| crystal | space group | system | method | remark | result | experiment |
|---|---|---|---|---|---|---|
| body-centered cubic Nb | - | neutral vacancy (V_{Nb}), 32-atom cell, from the pure elements | r2SCAN+SOC | doubtful: it includes the strain energy of another functional's geometry | formation energy E_f 2.56 eV | Nb (bcc, Im-3m): vacancy formation energy = 2.65 eV |
| rutile RuO2 | - | neutral O monovacancy (V_{O}), 24-atom cell, Ru-rich | DFT (PBEsol) | - | formation energy E_f 2.22 eV | - |
| ScInGaN3 | P3m1 | (11-20) surface, 7.9 Å film | DFT (PBEsol) | - | mean nearest-neighbour distance 2.107 Å; geometric slab thickness excluding atomic radii 6.547 Å; shortest interatomic distance d_min 2.002 Å | - |
| Ti2CuAl3 | Cm | (010) surface, 7.7 Å film | DFT (PBE) | - | E_vac − EF 4.02 eV | - |
| thortveitite-type Cd2As2O7 | C2/m | (110) surface, 16.4 Å film | DFT (PBEsol) | - | mean nearest-neighbour distance 1.802 Å; geometric slab thickness excluding atomic radii 15.49 Å; shortest interatomic distance d_min 1.692 Å | - |
| Y4TaSbNb2O16 | C2 | - | DFT (PBE) | doubtful: it includes the strain energy of another functional's geometry | ΔE_mix vs. C2 Y2TaNbO8 and C2 Y2SbNbO8 0.199 meV per atom | - |
| O2 Si1 | P1 | Ag substitutional on Si (Ag_{Si}) (site 4 of 4), 1 in 8 | DFT (PBE) | - | net spin magnetic moment per cell 1 Bohr magnetons; largest local magnetic moment (spin contribution) 0.304 Bohr magnetons | - |
| CrF3 | R-3c | (10-10) surface, 5.7 Å film | DFT (r2SCAN) | - | ionization potential (IP) 7.00 eV | - |
| As1 B1 | P63/mmc | isolated sheet, 2 layers | rev-vdW-DF2 | - | electron effective mass m* 0.05 m_e | - |
| Cd3S2Se | I4/mmm | As substituting for S, 10% As | DFT (r2SCAN) | - | cell parameter a 3.933 Å; cell parameter along the c axis 16.63 Å; mean dopant–neighbour distance over the 6 closest atoms 2.784 Å; ΔV_atom/V_atom 0.789 % | - |
| SrCaZrTiO6 | I-4 | - | MACE-MPA-0 (machine-learned potential) | - | volume per atom 12.9 A^3/atom | - |
| LiLa2TaO6 | P21/c | (010) surface, 5.8 Å film | HSE06@PBE | - | calculated E_gap 4.77 eV | - |
| S5 Se1 Sn2 Ta1 | Cm | isolated sheet, 1 layer | r2SCAN+rVV10 | doubtful | E_vac − EF 5.85 eV | - |
| Ag3Cu3Sn2 | Pm | Mg substituting for Ag (site 3 of 3), 1 in 12 | DFT (PBEsol) | - | cell parameter a 4.898 Å; cell parameter along the b axis 4.433 Å; cell parameter along the c axis 5.963 Å; mean dopant–neighbour distance over the 12 closest atoms 2.891 Å; ΔV_atom/V_atom 0.453 % | - |
| 4H-SnS2 | - | isolated sheet, 3 layers | PBE0@PBE | - | calculated smallest direct gap 3.091 eV | bulk SnS2 (CdI2 type (C6), P-3m1): smallest direct gap = 2.88 eV (direct transition, optical absorption) |
| scheelite-type AgReO4 | - | (001) facet, 8.5 Å film | SCAN | - | conduction band minimum below the vacuum level 5.23 eV | - |
| rock-salt ZrN | Fm-3m | - | DFT (PBE) | - | density of states N(E) averaged over approximately EF ± 0.2 eV 0.327 states/eV per atom; average Fermi velocity 10.32 10⁵ m/s | - |
| Al2 Co1 Cu1 | Cmmm | (010) facet, 14.0 Å film | DFT (r2SCAN) | - | E_vac − EF 4.54 eV | - |
| CdHg5S6 | P31m | - | Stillinger-Weber (force field) | - | shear sound speed (polycrystalline) 1.925 km s⁻¹; θD from the mean sound velocity 219.3 K | - |
| C1 Co2 Se1 | Pmn21 | (100) facet, 5.6 Å film | AM05 | doubtful: it includes the strain energy of another functional's geometry | surface energy σ 1.10 J m⁻² | - |
| Mg6CdZnO8 | P4/mmm | neutral Mg vacancy (site 1 of 3), 32-atom cell | DFT (PBE) | - | average outward movement of the atoms coordinating the defect site 0.161 Å; largest atomic shift in the host crystal 0.219 Å | - |
| Ge2 N4 Sn1 | P21/m | (010) facet, 8.0 Å film | HSE06@PBE | - | conduction band minimum below the vacuum level 5.32 eV | - |
| Ag1 Co4 Cu1 Na2 O8 | P-1 | - | revPBE | doubtful | electron effective mass m* 1.42 m_e | - |
| Al3 Cu1 Ru1 | I4mm | - | optB88-vdW | doubtful | density of states N(E) averaged over approximately EF ± 0.4 eV 0.290 states/eV per atom | - |